DFT results

| Formula | Symmetry | Theory | DOS within ~0.2 eV of EF [states/eV per atom] | Spin polarisation in the vicinity of the Fermi level [%] | Maximum site-projected spin moment [μB] |
|---|---|---|---|---|---|
| MnRh2Ni6 | C2/m | DFT (PBEsol) | 1.654 | -3.36 | 2.646 |